crystal, space group, case, functional, result
cubic Bi3Ga, Pm-3m, -, HSE06, "near-Fermi-level density of states (DOS, window half-width ≈ 0.4 eV) 0.438 states/eV per atom"
trigonal IrRu2O6, P-3m1, -, SevenNet-l3i5 (machine-learned potential), ΔH_f -0.72 eV/atom
VIr3, Pm-3m, "Pt substituting for V, 1 in 8", HSE06, "near-Fermi-level density of states (DOS, window half-width ≈ 0.4 eV) 0.444 states/eV per atom"
orthorhombic Sn2Ta(100), Fddd, 5.6 Å slab, HSE06, calculated bandgap energy 0.00 eV